- rock-salt scandium monosulfide (Fm-3m), +1.5% biaxial strain in the (110) plane: r2SCAN lowest optical phonon at the zone centre (negative if imaginary) 285.0 cm⁻¹
- HfSSe, two-dimensional (2D) nanosheet, +0.75% biaxial strain in its plane: LDA (remark: doubtful) ionization energy 5.8 eV